{"compound": "SiO₂(101) (α-cristobalite, 4.9 single silanols/nm²)", "system": "band of the O-H stretch of OH bonded to Si (one mode per cell) at the reacting site before the step O-MoOCl3* + H → O-MoOCl2* + HCl (earlier: MoOCl4 binds at O-H and loses Cl as HCl), 1.6 nm² per periodic cell", "method": "r2SCAN+rVV10", "remark": "such values missed their lab check in r2SCAN+rVV10", "ω_harm [cm^-1]": 3810, "anharmonic vibrational frequency in the Morse approximation [cm^-1]": 3624, "harmonic vibrational frequency upon H-to-D isotopic substitution [cm^-1]": 2775}